Within HSE06, the (001) surface of Na2CrO4 in Cmcm (ending in half a plane of Na over O, from the bulk band edges) is found to have an electron affinity of 2.9 eV.